When an O vacancy with added NH near the interface of amorphous HfO2 on amorphous In2O3 (distance from interface 1 into the amorphous HfO2: 0.0 Å) is calculated with HISS (remark: one site in one model; shallow levels aren't counted; the passivant doesn't stay bonded at the defect; includes a wider rearrangement of the stack; its depth differs with its charge), the stable charge state at the a-In2O3 VBM is 4 e and the equilibrium defect charge in the n-type limit, E_F = E_C of amorphous In2O3 is 0.00 e.